G0W0@ωB97X-D3(BJ)//ωB97X-D3(BJ) gives gaseous RuH(CO)4 (name: tetracarbonylhydridoruthenium) (remark: not checked against measurements) a negative of the energy of occupied level 7 relative to vacuum, counted from the highest, degenerate levels grouped of 15.9 eV, a negative of the energy of occupied level 8 relative to vacuum, counted from the highest, degenerate levels grouped of 16.2 eV, a negative of the energy of occupied level 9 relative to vacuum, counted from the highest, degenerate levels grouped of 16.6 eV, a negative of the energy of occupied level 10 relative to vacuum, counted from the highest, degenerate levels grouped of 19.2 eV, a negative of the energy of occupied level 11 relative to vacuum, counted from the highest, degenerate levels grouped of 19.5 eV and a negative of the energy of occupied level 12 relative to vacuum, counted from the highest, degenerate levels grouped of 35.2 eV.
HSE06 predicts that a single F-for-O substitution in an amorphous oxide with cation composition In:Ga:Zn = 10:1:1 (at an O site originally bonded to Ga at 1.86 Å, Ga at 1.87 Å, Zn at 1.97 Å, Fermi level at the conduction band minimum, against ½F2 and ½O2) (remark: a learned potential made the glass; not checked against measurements; one site in one model; includes a lasting rearrangement of the glass) has a formation energy in charge state +1 of -1.78 eV.
rev-vdW-DF2 gives CH₃OH* decomposition to CH₃O* and H* on the (211) face of iridium carrying 1.6 acetylacetonate groups per square nanometer (1.82 nm² cell, acac: acetylacetonate) (remark: this method missed its lab check on clean surfaces' barriers; the layer has a lower arrangement that the search missed; the barrier may be too high, as the path starts above the reactants' lowest state; the search may have missed a lower arrangement of the layer; the clean surface's cell may differ in width) a change in apparent activation energy relative to the clean surface, both measured from the gas phase of 0.16 eV.
LAK on r²SCAN geometries predicts that an In atom (bonded to 6 O; 3.64 Å from the defect) at two interstitial H from a split H2 (charge 0; as one H on metal and a hydroxyl; the metals nearest to either H are In at 1.8 Å, Zn at 2.3 Å, Zn at 2.4 Å, In at 2.8 Å and In at 2.8 Å) in amorphous In-Zn-O with In:Zn = 5:1 (remark: such values missed their lab check, which had only other elements; a learned potential made the glass) has a ¹¹⁵In quadrupolar coupling constant C_Q of 116 MHz.